Simulation summary

[r2SCAN] Zr2VRh5 in Pbam, #55: plasma frequency = 2.95 eV, Fermi-surface rms average of v_F = 3.09 ×10⁵ m/s, ρ_0 × λ = 19.4 ×10⁻¹⁶ Ω m², ω_p,min = 2.71 eV, maximum plasma energy ħω_p = 3.14 eV, ρ_0λ along the best axis = 17.4 ×10⁻¹⁶ Ω m²